1. SiGe (F-43m) with Bi on 3.12% of the Si sites (7.3×10²⁰ cm⁻³), ordered alloy, periodic array of neutral dopants, at the undoped r2SCAN lattice, no spin-orbit coupling: HSE06 on r2SCAN geometries (remark: not checked against measurements; the mass is rough, as the band is strongly mixed) band velocity at E$_F$ normalised to the undoped value after correction for band folding by the dopant array 0.95
2. gas-phase reaction Si(CH3)3(N(CH3)2) + SiF(OSiH3)3 → SiF(CH3)3 + Si(OSiH3)3(N(CH3)2), second reactant: a molecular model of a fluoride; surface modeled: silica: transition-state theory with Eckart tunneling on PW6B95-D3(BJ)//ωB97X-D3(BJ) (remark: not checked against measurements) log10 of the bimolecular rate constant in cm³/(molecule·s) at 100 °C (high-pressure limit) -28.5, log10 of the bimolecular rate constant in cm³/(molecule·s) at 200 °C (high-pressure limit) -26.3, log10 of the bimolecular rate constant in cm³/(molecule·s) at 300 °C (high-pressure limit) -24.8, log10 of the bimolecular rate constant in cm³/(molecule·s) at 400 °C (high-pressure limit) -23.7
3. (101) face of low cristobalite (SiO$_2$) bearing 4.9 Cl atoms per nm², etch step (*O)3SiCl + HF(g) + NH3(g) → (*O)3SiF + HCl(g) + NH3(g) (HF replacing Cl, with NH3 as the proton's relay), 1.63 nm² cell: r2SCAN+rVV10 shift in the out-of-plane dipole per cell relative to the pre-step surface (positive toward vacuum, after reaction and loss of any volatile product) -0.05 e Å
4. C (Fd-3m), interstitial N, in its lowest form at each charge: HSE06 lowest principal elastic dipole moment at charge -1 and E$_F$ = E$_v$ (positive sign: defect expands the lattice) 8.6 eV, elastic dipole P$_{mid}$ (intermediate eigenvalue, positive for outward expansion of the crystal), charge -1, E$_F$ = VBM 13.4 eV, maximum eigenvalue of the elastic dipole tensor P$_{ij}$ for q = -1 and E$_F$ = E$_{VBM}$ (positive = expansive) 64.8 eV
5. gaseous AsH2(OSiMe3), name: (trimethylsiloxy)arsine: CCSD(T)//ωB97X-D3(BJ) (remark: not checked against measurements) first vertical ionization energy 9.82 eV, adiabatic ionisation energy 8.84 eV, adiabatic electron affinity EA_ad 0.03 eV, anion VDE 1.87 eV
6. amorphous In-Ga-Zn oxide (In:Ga:Zn = 2:1:2), In atom (with a share of the trapped electrons; neighbours O at 2.04, 2.18 and 2.19 Å; nearest metal Zn at 2.56 Å; 1.87 Å from the defect) at an O vacancy (charge 0; the missing O was bonded to 2 In and 2 Zn; nearest metals Zn at 1.8 Å, In at 1.9 Å, Zn at 2.2 Å, In at 2.5 Å and In at 2.9 Å): LAK ΔSCF on r2SCAN geometries (remark: not checked against measurements; a learned potential made the glass; it may ionize in a larger cell) In 3d XPS binding energy shift vs. the mean over In atoms in the defect-free film -0.72 eV
7. zinc-blende InAs (F-43m), F on As's site, charge +2, F relaxed off the site: r2SCAN length of each of the 2 shortest F–In contacts, counting neighbors of F and of its unrelaxed position 2.25 Å, F···In contact distance for the 3rd to 4th closest of the In atoms adjacent to F or to its site before relaxation 3.70 Å
8. amorphous HfO2 with 6.7 OH per nm², reaction Hf(NMe2)4 → HfC8H24N4(H)* (in which the surface's O-H bond parts, with what it took from the surface in brackets; Hf(NMe2)4 = tetrakis(dimethylamido)hafnium) at a full inhibitor layer of chlorotrimethylsilane (bound by SiMe3Cl + H* → SiC3H9* + HCl; 2.5 per nm²), less one molecule per cell,, 1.19 nm² cell, gas at 10 Pa: transition-state theory on HSE06-D3(BJ)//r2SCAN+rVV10 (remark: not checked against measurements; one patch of a glass that a learned potential made; with estimated vibrations) log k (base 10, k in s⁻¹) for the surface reaction from the adsorbed state at 250 °C 7.1